tetragonal P42/nmc Hf0.25Zr0.75O2 with La substituting 6.25% of the cation sites and charge-compensating vacancies on 1.56% of the O sites, stress-free, one quasi-random Zr23Hf7La2O63 cell by r2SCAN+rVV10 → mean Born effective charge of La 4.27 e, mean Born effective charge of Zr 5.39 e, mean Born effective charge of Hf 5.30 e, mean Born effective charge of O -2.69 e
monoclinic (P21/c) ZrO2 where La and Sc occupy 3.12% and 3.12% of the cation sites and compensating vacancies occupy 1.56% of the O sites, stress-free, one quasi-random Zr30LaScO63 cell by r2SCAN+rVV10 → mean Born effective charge of La 4.36 e, mean Born effective charge of Zr 5.28 e, mean Born effective charge of Sc 4.02 e, mean Born effective charge of O -2.65 e